Relaxed structures from a DFT study of CH3CH(CH2)CH3 adsorbed on Al-terminated Al3Ta(110) precovered with 17.2 Al per nm²

They can include metastable forms and reference structures, such as a clean host or a free molecule. Learned potentials proposed many of the starting structures, and made any amorphous part.

A slab (Al90C4H9Ta18), relaxed in rev-vdW-DF2 with the first 48 atoms held:
121
Lattice="10.8783 0 0 -2.7196 12.8247 0 0 0 30" pbc="T T F"
Al 1.36 2.138 6
Al 4.079 2.138 6
Al 6.799 2.138 6
Al 9.518 2.138 6
Al -1.36 6.412 6
Al 1.36 6.412 6
Al 4.079 6.412 6
Al 6.799 6.412 6
Al -1.36 10.687 6
Al 1.36 10.687 6
Al 4.079 10.687 6
Al 6.799 10.687 6
Al 0 0 7.36
Ta 2.72 0 7.36
Al 5.439 0 7.36
Ta 8.159 0 7.36
Ta 0 4.275 7.36
Al 2.72 4.275 7.36
Ta 5.439 4.275 7.36
Al 8.159 4.275 7.36
Al 0 8.55 7.36
Ta 2.72 8.55 7.36
Al 5.439 8.55 7.36
Ta 8.159 8.55 7.36
Al 1.36 2.138 8.72
Al 4.079 2.138 8.72
Al 6.799 2.138 8.72
Al 9.518 2.138 8.72
Al -1.36 6.412 8.72
Al 1.36 6.412 8.72
Al 4.079 6.412 8.72
Al 6.799 6.412 8.72
Al -1.36 10.687 8.72
Al 1.36 10.687 8.72
Al 4.079 10.687 8.72
Al 6.799 10.687 8.72
Ta 0 0 10.079
Al 2.72 0 10.079
Ta 5.439 0 10.079
Al 8.159 0 10.079
Al 0 4.275 10.079
Ta 2.72 4.275 10.079
Al 5.439 4.275 10.079
Ta 8.159 4.275 10.079
Ta 0 8.55 10.079
Al 2.72 8.55 10.079
Ta 5.439 8.55 10.079
Al 8.159 8.55 10.079
Al 4.078 2.142 11.438
Al 6.801 2.139 11.433
Al 9.522 2.133 11.442
Al -1.356 6.413 11.442
Al 1.36 6.414 11.443
Al 4.081 6.415 11.434
Al 6.799 6.415 11.438
Al -1.362 10.686 11.436
Al 1.358 10.688 11.442
Al 4.079 10.687 11.44
Al 6.801 10.689 11.432
Al 1.357 2.135 11.45
Ta 2.707 -0.001 12.748
Ta 8.161 0.001 12.729
Ta 5.445 4.281 12.724
Ta 8.158 8.549 12.735
Ta 2.719 8.553 12.74
Ta 0.007 4.278 12.755
Al 5.436 0.009 12.938
Al 2.728 4.291 12.933
Al 8.166 4.282 12.93
Al 5.439 8.564 12.944
Al -0.003 8.56 12.951
Al 8.15 12.818 12.968
Al 1.354 2.141 14.176
Al 6.801 2.15 14.152
Al 9.528 2.136 14.165
Al 4.077 2.165 14.158
Al 1.36 6.421 14.184
Al 4.08 6.422 14.156
Al 6.792 6.434 14.167
Al 9.512 6.429 14.175
Al -1.368 10.695 14.166
Al 1.363 10.698 14.178
Al 4.081 10.699 14.173
Al 6.796 10.701 14.154
Al 8.229 0.053 15.542
Al 5.387 4.291 15.539
Al 2.715 0.004 15.579
Al -0.052 4.324 15.6
Al 2.725 8.55 15.563
Al 8.155 8.618 15.56
Al 5.473 0.023 15.843
Al 2.678 4.257 15.837
Al 8.081 4.405 15.815
Al -0.001 8.613 15.909
Al 5.437 8.615 15.895
Al 0.057 0.332 16.14
Al 4.039 2.144 16.926
Al 6.732 2.214 16.977
Al 9.377 2.309 16.968
Al 1.344 6.441 17
Al 4.052 6.411 16.978
Al 6.757 6.485 16.996
Al 9.5 6.493 16.995
Al 1.382 10.725 17.01
Al 4.108 10.746 16.997
Al -1.362 10.8 16.984
Al 6.841 10.817 16.962
Al 1.3 2.477 17.454
H 2.36 0.342 19.293
H 10.679 0.49 19.446
C 1.245 2.961 19.413
H 0.362 3.613 19.56
H 2.134 3.596 19.58
C 2.419 0.871 20.263
H 3.376 1.418 20.285
C -0.086 1.026 20.404
C 1.225 1.813 20.438
H 9.92 1.688 20.521
H 2.446 0.104 21.053
H 10.759 0.274 21.208
H 1.31 2.266 21.446

A slab (Al90C4H9Ta18), relaxed in rev-vdW-DF2 with the first 48 atoms held:
121
Lattice="10.8783 0 0 -2.7196 12.8247 0 0 0 30" pbc="T T F"
Al 1.36 2.138 6
Al 4.079 2.138 6
Al 6.799 2.138 6
Al 9.518 2.138 6
Al -1.36 6.412 6
Al 1.36 6.412 6
Al 4.079 6.412 6
Al 6.799 6.412 6
Al -1.36 10.687 6
Al 1.36 10.687 6
Al 4.079 10.687 6
Al 6.799 10.687 6
Al 0 0 7.36
Ta 2.72 0 7.36
Al 5.439 0 7.36
Ta 8.159 0 7.36
Ta 0 4.275 7.36
Al 2.72 4.275 7.36
Ta 5.439 4.275 7.36
Al 8.159 4.275 7.36
Al 0 8.55 7.36
Ta 2.72 8.55 7.36
Al 5.439 8.55 7.36
Ta 8.159 8.55 7.36
Al 1.36 2.138 8.72
Al 4.079 2.138 8.72
Al 6.799 2.138 8.72
Al 9.518 2.138 8.72
Al -1.36 6.412 8.72
Al 1.36 6.412 8.72
Al 4.079 6.412 8.72
Al 6.799 6.412 8.72
Al -1.36 10.687 8.72
Al 1.36 10.687 8.72
Al 4.079 10.687 8.72
Al 6.799 10.687 8.72
Ta 0 0 10.079
Al 2.72 0 10.079
Ta 5.439 0 10.079
Al 8.159 0 10.079
Al 0 4.275 10.079
Ta 2.72 4.275 10.079
Al 5.439 4.275 10.079
Ta 8.159 4.275 10.079
Ta 0 8.55 10.079
Al 2.72 8.55 10.079
Ta 5.439 8.55 10.079
Al 8.159 8.55 10.079
Al 1.359 2.138 11.43
Al 4.08 2.134 11.436
Al 6.8 2.138 11.449
Al 9.516 2.142 11.438
Al -1.36 6.413 11.434
Al 1.36 6.415 11.439
Al 4.083 6.412 11.444
Al 6.801 6.413 11.442
Al -1.361 10.685 11.438
Al 1.359 10.686 11.434
Al 4.078 10.686 11.442
Al 6.795 10.687 11.444
Ta 0.004 4.279 12.722
Ta 2.721 8.55 12.739
Ta 8.158 8.55 12.738
Ta -0.007 12.82 12.719
Ta 8.15 0.001 12.755
Ta 5.449 4.273 12.76
Al 10.872 0 12.928
Al 2.724 4.276 12.932
Al 0 8.547 12.944
Al 2.71 12.815 12.942
Al 8.169 4.284 12.955
Al 5.44 8.548 12.954
Al 1.359 2.137 14.145
Al 4.077 2.118 14.146
Al 6.8 2.134 14.176
Al 9.518 2.152 14.154
Al -1.356 6.404 14.159
Al 1.361 6.417 14.17
Al 4.081 6.411 14.181
Al 6.805 6.404 14.181
Al -1.36 10.679 14.167
Al 1.356 10.694 14.159
Al 4.075 10.694 14.18
Al 6.798 10.688 14.178
Al 2.745 0.009 15.531
Al -0.034 4.257 15.535
Al 8.177 0.002 15.609
Al 5.427 4.267 15.619
Al 8.162 8.515 15.561
Al 2.715 8.579 15.561
Al 2.681 4.319 15.836
Al -2.679 12.766 15.819
Al 5.46 0.093 15.888
Al -0.001 8.544 15.893
Al 5.439 8.546 15.91
Al 8.135 4.134 15.962
Al 9.59 2.069 16.934
Al 4.022 2.17 16.91
Al 1.366 2.128 16.962
Al 1.334 6.415 16.997
Al 4.066 6.43 17
Al 6.798 6.375 16.993
Al 9.496 6.353 16.977
Al -1.335 10.675 16.992
Al 1.378 10.737 16.979
Al 4.08 10.717 16.994
Al 6.81 10.667 16.999
Al 6.804 2.088 17.322
H 5.261 4.14 19.032
C 6.818 1.859 19.325
H 7.046 0.783 19.466
H 4.678 1.77 19.589
H 7.684 2.416 19.728
C 5.549 2.245 20.092
C 5.333 3.759 20.067
H 6.179 4.277 20.548
H 4.411 4.049 20.594
C 5.577 1.724 21.534
H 5.691 0.63 21.557
H 4.65 1.983 22.07
H 6.423 2.163 22.086

A slab (Al90C4H9Ta18), relaxed in rev-vdW-DF2 with the first 48 atoms held:
121
Lattice="10.8783 0 0 -2.7196 12.8247 0 0 0 30" pbc="T T F"
Al 1.36 2.138 6
Al 4.079 2.138 6
Al 6.799 2.138 6
Al 9.518 2.138 6
Al -1.36 6.412 6
Al 1.36 6.412 6
Al 4.079 6.412 6
Al 6.799 6.412 6
Al -1.36 10.687 6
Al 1.36 10.687 6
Al 4.079 10.687 6
Al 6.799 10.687 6
Al 0 0 7.36
Ta 2.72 0 7.36
Al 5.439 0 7.36
Ta 8.159 0 7.36
Ta 0 4.275 7.36
Al 2.72 4.275 7.36
Ta 5.439 4.275 7.36
Al 8.159 4.275 7.36
Al 0 8.55 7.36
Ta 2.72 8.55 7.36
Al 5.439 8.55 7.36
Ta 8.159 8.55 7.36
Al 1.36 2.138 8.72
Al 4.079 2.138 8.72
Al 6.799 2.138 8.72
Al 9.518 2.138 8.72
Al -1.36 6.412 8.72
Al 1.36 6.412 8.72
Al 4.079 6.412 8.72
Al 6.799 6.412 8.72
Al -1.36 10.687 8.72
Al 1.36 10.687 8.72
Al 4.079 10.687 8.72
Al 6.799 10.687 8.72
Ta 0 0 10.079
Al 2.72 0 10.079
Ta 5.439 0 10.079
Al 8.159 0 10.079
Al 0 4.275 10.079
Ta 2.72 4.275 10.079
Al 5.439 4.275 10.079
Ta 8.159 4.275 10.079
Ta 0 8.55 10.079
Al 2.72 8.55 10.079
Ta 5.439 8.55 10.079
Al 8.159 8.55 10.079
Al 1.36 2.137 11.434
Al 4.078 2.136 11.442
Al 6.795 2.137 11.444
Al 9.518 2.135 11.438
Al -1.359 6.413 11.43
Al 1.361 6.408 11.435
Al 4.08 6.413 11.448
Al 6.798 6.417 11.434
Al -1.359 10.69 11.439
Al 1.364 10.688 11.445
Al 4.08 10.689 11.444
Al 6.799 10.689 11.434
Ta 2.721 0.001 12.74
Ta 8.157 0.001 12.739
Ta -0.005 4.271 12.719
Ta 8.165 8.556 12.723
Ta 5.431 4.277 12.757
Ta 2.73 8.549 12.761
Al 0 0.005 12.944
Al 2.709 4.266 12.948
Al 8.155 4.275 12.928
Al 0.006 8.554 12.93
Al 5.45 8.564 12.944
Al 5.438 0.003 12.957
Al -1.361 6.414 14.149
Al 1.359 6.399 14.141
Al 6.8 6.432 14.138
Al 1.355 2.15 14.159
Al 4.073 2.149 14.182
Al 6.797 2.143 14.18
Al 9.516 2.136 14.169
Al 4.078 6.414 14.171
Al -1.361 10.702 14.17
Al 1.359 10.69 14.183
Al 4.083 10.683 14.186
Al 6.802 10.688 14.159
Al 0.024 4.297 15.531
Al 8.115 8.55 15.535
Al 2.713 0.044 15.564
Al 5.453 4.282 15.614
Al 2.69 8.557 15.62
Al 5.437 12.804 15.561
Al 8.193 4.236 15.826
Al -0.06 8.63 15.825
Al -0.005 0.023 15.89
Al 5.434 0.018 15.915
Al 2.742 4.426 15.916
Al 5.404 8.473 15.907
Al 6.847 6.378 16.882
Al 1.274 6.494 16.907
Al 6.808 2.135 17.002
Al 9.54 2.149 16.996
Al 1.381 2.218 16.974
Al 4.075 2.196 16.994
Al 9.501 6.427 16.967
Al -1.395 10.72 16.998
Al 1.341 10.722 17.002
Al 4.07 10.671 17
Al 6.773 10.661 16.978
Al 4.117 6.439 17.331
H 6.225 5.036 19.27
C 3.77 6.454 19.328
H 6.341 7.688 19.319
H 3.079 5.607 19.497
H 3.164 7.37 19.478
C 5.712 5.104 20.248
H 5.057 4.222 20.335
C 5.814 7.634 20.288
C 4.91 6.402 20.358
H 5.233 8.563 20.394
H 6.485 5.038 21.028
H 6.58 7.614 21.079
H 4.438 6.406 21.361

A slab (Al90C4H9Ta18), relaxed in rev-vdW-DF2 with the first 48 atoms held:
121
Lattice="10.8783 0 0 -2.7196 12.8247 0 0 0 30" pbc="T T F"
Al 1.36 2.138 6
Al 4.079 2.138 6
Al 6.799 2.138 6
Al 9.518 2.138 6
Al -1.36 6.412 6
Al 1.36 6.412 6
Al 4.079 6.412 6
Al 6.799 6.412 6
Al -1.36 10.687 6
Al 1.36 10.687 6
Al 4.079 10.687 6
Al 6.799 10.687 6
Al 0 0 7.36
Ta 2.72 0 7.36
Al 5.439 0 7.36
Ta 8.159 0 7.36
Ta 0 4.275 7.36
Al 2.72 4.275 7.36
Ta 5.439 4.275 7.36
Al 8.159 4.275 7.36
Al 0 8.55 7.36
Ta 2.72 8.55 7.36
Al 5.439 8.55 7.36
Ta 8.159 8.55 7.36
Al 1.36 2.138 8.72
Al 4.079 2.138 8.72
Al 6.799 2.138 8.72
Al 9.518 2.138 8.72
Al -1.36 6.412 8.72
Al 1.36 6.412 8.72
Al 4.079 6.412 8.72
Al 6.799 6.412 8.72
Al -1.36 10.687 8.72
Al 1.36 10.687 8.72
Al 4.079 10.687 8.72
Al 6.799 10.687 8.72
Ta 0 0 10.079
Al 2.72 0 10.079
Ta 5.439 0 10.079
Al 8.159 0 10.079
Al 0 4.275 10.079
Ta 2.72 4.275 10.079
Al 5.439 4.275 10.079
Ta 8.159 4.275 10.079
Ta 0 8.55 10.079
Al 2.72 8.55 10.079
Ta 5.439 8.55 10.079
Al 8.159 8.55 10.079
Al 4.077 2.141 11.441
Al 6.802 2.14 11.436
Al 9.522 2.135 11.444
Al -1.357 6.412 11.441
Al 1.359 6.414 11.443
Al 4.081 6.416 11.433
Al 6.798 6.415 11.438
Al -1.362 10.686 11.432
Al 1.361 10.688 11.439
Al 4.08 10.689 11.44
Al 6.801 10.69 11.432
Al 1.356 2.135 11.451
Ta 8.166 0.006 12.734
Ta 5.442 4.282 12.729
Ta 8.157 8.55 12.735
Ta 2.721 8.554 12.739
Ta -0.011 12.822 12.735
Ta 0.005 4.28 12.755
Al 5.438 0.015 12.944
Al 2.725 4.292 12.928
Al 8.165 4.286 12.934
Al -0.002 8.564 12.946
Al 5.439 8.572 12.945
Al 8.154 12.822 12.968
Al 1.352 2.137 14.183
Al 9.534 2.145 14.178
Al 4.072 2.17 14.173
Al 6.8 2.156 14.159
Al 1.358 6.434 14.183
Al 4.078 6.433 14.153
Al 6.788 6.441 14.168
Al 9.509 6.44 14.174
Al -1.366 10.694 14.154
Al 1.367 10.703 14.169
Al 4.083 10.713 14.174
Al 6.798 10.706 14.152
Al 2.702 0.009 15.542
Al 8.255 0.076 15.546
Al 5.377 4.318 15.547
Al -0.066 4.351 15.587
Al 2.729 8.578 15.562
Al 8.155 8.633 15.561
Al 2.674 4.32 15.807
Al 8.069 4.44 15.821
Al 5.463 0.082 15.856
Al 0.001 8.645 15.898
Al 5.439 8.661 15.906
Al 0.092 0.444 16.26
Al 3.975 2.189 16.956
Al 6.701 2.261 16.988
Al 9.347 2.36 17.011
Al -1.376 6.525 16.995
Al 1.34 6.479 17.002
Al 4.055 6.458 16.98
Al 6.754 6.524 16.999
Al -1.359 10.839 16.976
Al 1.389 10.762 17.007
Al 4.108 10.8 16.996
Al 6.856 10.868 16.958
Al 1.297 2.673 17.523
H 1.608 0.458 19.36
C 1.014 3.194 19.439
H 0.329 4.063 19.459
H 1.981 3.547 19.846
H 10.392 1.702 19.866
C 0.462 2.062 20.319
C 1.429 0.877 20.367
H 2.406 1.19 20.772
H 1.042 0.063 20.999
C 0.136 2.556 21.732
H -0.585 3.387 21.704
H 1.048 2.92 22.233
H -0.293 1.752 22.351

A slab (Al90C4H9Ta18), relaxed in rev-vdW-DF2 with the first 48 atoms held:
121
Lattice="10.8783 0 0 -2.7196 12.8247 0 0 0 30" pbc="T T F"
Al 1.36 2.138 6
Al 4.079 2.138 6
Al 6.799 2.138 6
Al 9.518 2.138 6
Al -1.36 6.412 6
Al 1.36 6.412 6
Al 4.079 6.412 6
Al 6.799 6.412 6
Al -1.36 10.687 6
Al 1.36 10.687 6
Al 4.079 10.687 6
Al 6.799 10.687 6
Al 0 0 7.36
Ta 2.72 0 7.36
Al 5.439 0 7.36
Ta 8.159 0 7.36
Ta 0 4.275 7.36
Al 2.72 4.275 7.36
Ta 5.439 4.275 7.36
Al 8.159 4.275 7.36
Al 0 8.55 7.36
Ta 2.72 8.55 7.36
Al 5.439 8.55 7.36
Ta 8.159 8.55 7.36
Al 1.36 2.138 8.72
Al 4.079 2.138 8.72
Al 6.799 2.138 8.72
Al 9.518 2.138 8.72
Al -1.36 6.412 8.72
Al 1.36 6.412 8.72
Al 4.079 6.412 8.72
Al 6.799 6.412 8.72
Al -1.36 10.687 8.72
Al 1.36 10.687 8.72
Al 4.079 10.687 8.72
Al 6.799 10.687 8.72
Ta 0 0 10.079
Al 2.72 0 10.079
Ta 5.439 0 10.079
Al 8.159 0 10.079
Al 0 4.275 10.079
Ta 2.72 4.275 10.079
Al 5.439 4.275 10.079
Ta 8.159 4.275 10.079
Ta 0 8.55 10.079
Al 2.72 8.55 10.079
Ta 5.439 8.55 10.079
Al 8.159 8.55 10.079
Al 1.359 2.136 11.434
Al 4.078 2.136 11.444
Al 6.794 2.137 11.445
Al 9.518 2.135 11.439
Al -1.361 6.412 11.43
Al 1.36 6.408 11.434
Al 4.079 6.412 11.448
Al 6.798 6.416 11.435
Al -1.359 10.689 11.438
Al 1.363 10.687 11.444
Al 4.081 10.688 11.442
Al 6.799 10.688 11.434
Ta 2.721 -0.001 12.739
Ta 8.158 -0.001 12.74
Ta -0.006 4.268 12.723
Ta 8.164 8.553 12.719
Ta 5.429 4.276 12.76
Ta 2.728 8.548 12.757
Al 2.709 4.261 12.944
Al 8.152 4.271 12.93
Al 0.004 8.549 12.928
Al 5.449 8.559 12.948
Al -2.72 12.82 12.944
Al 2.72 12.822 12.957
Al -1.359 6.411 14.149
Al 1.359 6.393 14.137
Al 6.8 6.425 14.142
Al 1.357 2.137 14.159
Al 4.075 2.142 14.186
Al 6.799 2.135 14.183
Al 9.519 2.123 14.17
Al 4.08 6.411 14.171
Al -1.358 10.689 14.169
Al 1.361 10.682 14.18
Al 4.085 10.676 14.182
Al 6.803 10.675 14.159
Al 0.042 4.274 15.534
Al 8.133 8.528 15.531
Al 2.721 0.021 15.561
Al 5.468 4.268 15.62
Al 2.705 8.542 15.614
Al 5.445 12.781 15.564
Al 8.217 4.196 15.826
Al -0.036 8.588 15.825
Al 2.754 4.351 15.904
Al 5.416 8.398 15.917
Al -2.715 12.801 15.89
Al 2.724 12.806 15.916
Al 6.883 6.331 16.909
Al 1.31 6.446 16.88
Al 6.816 2.102 17.002
Al 9.553 2.105 16.997
Al 1.384 2.164 16.978
Al 4.088 2.154 17
Al -1.344 6.398 16.967
Al 4.083 10.629 16.995
Al 6.777 10.606 16.974
Al -1.382 10.676 16.996
Al 1.349 10.689 17.003
Al 4.04 6.385 17.33
H 1.819 5.112 19.305
C 4.38 6.37 19.328
H 1.912 7.765 19.27
H 4.995 5.46 19.478
H 5.061 7.224 19.5
C 2.422 7.697 20.248
C 2.344 5.166 20.276
H 3.067 8.585 20.343
H 2.933 4.241 20.378
C 3.236 6.406 20.354
H 1.645 7.751 21.026
H 1.576 5.175 21.066
H 3.705 6.402 21.359
